* O2SrTl2 (R-3m): vdW-DF3-opt2 mean electron effective mass 0.25 electron masses
* FSiSr (C2/m): r2SCAN (remark: doubtful) mean electron effective mass 0.29 electron masses
* Sc2S3 (P-3m1), sheet, 2 layers: HSE06+D3 mean electron effective mass 0.72 electron masses
* BrCl2LiMg (P21/m): HISS+SOC mean electron effective mass 0.37 electron masses
* Ba2Bi2Mg (Ibam): r2SCAN mean electron effective mass 0.40 electron masses
* Ag2InO4Sc (P-3m1): PBEsol mean electron effective mass 0.38 electron masses
* Al4As3GaP2 (Cm): PBEsol (remark: doubtful) mean electron effective mass 0.32 electron masses
* Al2As6BGaIn2 (Cm): r2SCAN mean electron effective mass 0.09 electron masses
* ordered Sn0.25Si0.75O2 (P3): r2SCAN mean electron effective mass 0.75 electron masses
* AgZnAlTe3 (P1): r2SCAN mean electron effective mass 0.14 electron masses
* C6IrN2P4RhSr6 (Pm): PBEsol (remark: doubtful: the gap is so narrow that the bands may be inverted) mean electron effective mass 2.00 electron masses
* Br4Sb4SeTe3 (P3m1): rVV10 mean electron effective mass 0.22 electron masses
* Cd4S2TeSe (I-4): r2SCAN mean electron effective mass 0.11 electron masses
* Cd2S2TeZn (Cm): PBEsol mean electron effective mass 0.09 electron masses
* ScOCl (Pmmn), sheet, 1 layer: HSE06+D3 mean electron effective mass 1.21 electron masses
* Al8GaInN10 (P4/m): PBEsol mean electron effective mass 0.38 electron masses
* BaPdO3 (P63mc): LDA mean electron effective mass 1.50 electron masses
* Pb2Ta2O7 (C2/m): WC mean electron effective mass 0.99 electron masses
* GeO8Zn6 (Fm-3m): PBEsol mean electron effective mass 0.22 electron masses
* CdInNaS4Zn (Cm): PBEsol mean electron effective mass 0.17 electron masses
* KO4Rb2Tc (I-4): r2SCAN mean electron effective mass 1.74 electron masses
* Be3HgTe6Zn2 (Cm): HSE06 (remark: doubtful) mean electron effective mass 0.40 electron masses
* S6Sn2Zr (P-31m), 2D sheet, 1 layer: HISS+SOC mean electron effective mass 0.38 electron masses
* Cd2ORb2Se2 (C2/m): r²SCAN+D4 mean electron effective mass 0.23 electron masses